PBEsol on r2SCAN+rVV10 geometries predicts that perovskite PbHfO3 (stress-free, space group R3c, pseudocubic axes a ≤ b ≤ c) (remark: not checked against measurements) has an average Born effective charge of Pb along the a axis of 3.53 e, an average Born dynamical charge of Pb along b of 3.53 e, a mean Born effective charge Z*_cc of Pb of 3.53 e, an average Born effective charge of Hf along the a axis of 5.65 e, an average Born dynamical charge of Hf along b of 5.65 e and a mean Born effective charge Z*_cc of Hf of 5.65 e.